{"formula": "monoclinic hafnium oxide", "case": "nearest-neighbor N_O–Mg_Hf pair, charge 0, spin 1/2, on the O site with 3 Hf at a mean 2.08 Å, about C1 symmetry, nucleus: O with 3 Hf at 2.03 to 2.12 Å, 2.63 Å from the atom with the most spin", "xc": "HSE06 hybrid DFT", "p-projected spin magnetization within the atom's PAW sphere [electrons]": 0.030}
{"formula": "α-alumina", "case": "nearest-neighbor La_Al–Ga_Al pair, charge +2, spin 1, about C1 symmetry, nucleus: O with 4 Al at 1.87 to 2.24 Å and 1 O at 2.11 Å, 7.3 Å from the atom with the most spin", "xc": "HSE06 hybrid DFT", "p-projected spin magnetization within the atom's PAW sphere [electrons]": 0.479}